DFT results

## FeIr3 (space group P4/mmm)
HSE06 results
calculated band gap: 0.00 eV

## AlTaO4 (space group C2/m)
r2SCAN results
calculated smallest direct gap: 4.990 eV

## L10 VPt, (100) biaxial strain, ε = +4.5%
PBEsol+SOC results
density of states within about 0.2 eV of the Fermi level: 0.856 states/eV per atom
mean Fermi velocity: 3.906 10⁵ m/s

## RhCu2Ga (space group P4/mmm), +3% uniaxial strain along [110], other dimensions held
SevenNet-0 (machine-learned potential) results
remark: without LO-TO splitting
highest zone-center phonon: 211 cm⁻¹

## WV (space group Fd-3m)
r2SCAN+SOC results
volume: 14.6 Å³ per atom

## Mg3BN3 (space group P4/mmm), at p = 10 GPa
HSE06 results
calculated smallest direct gap: 1.557 eV

## Ca3Cd2Se4Te (space group Cm)
SevenNet-l3i5 (machine-learned potential) results
bulk modulus: 39 GPa

## LaAl4AgS8 (space group R3m)
PBEsol results
electron effective mass: 0.35 electron masses